Computed values

[a fit to the RPA's screening (on r2SCAN's bands)] CuZn₂AlSe₄ [I4̄2m]: range-separation parameter of the model dielectric function = 1.22 Å⁻¹
[a fit to the RPA's screening (on r2SCAN's bands)] chalcopyrite BeGeP₂: range-separation parameter of the model dielectric function = 1.27 Å⁻¹
[a fit to the RPA's screening (on r2SCAN's bands)] wurtzite ZnTe [P6₃mc]: range-separation parameter of the model dielectric function = 1.18 Å⁻¹
[a fit to the RPA's screening (on r2SCAN's bands)] MgZn₂S₃ [Cc]: range-separation parameter of the model dielectric function = 1.25 Å⁻¹